First-principles data

[r2SCAN meta-GGA] Mn2Fe3Sb4 (manganese iron antimonide) in P42/m, #84: energy gain of the FM state over the most stable alternative spin configuration = 58 meV per magnetic atom
[an optimally tuned hybrid (PBE-based)] Be2GaPN4 in Pc, #7: optimally tuned short-range exact-exchange fraction = 27.2 %, spread of the Wannier function used for tuning = 1.33 Å²
[r2SCAN+rVV10] InSnAsO6 in P-31c, #163: E_f = -1.7 eV/atom
[r2SCAN meta-GGA] HfTiO4 in Cmmm: volume per atom = 11 Å^3/atom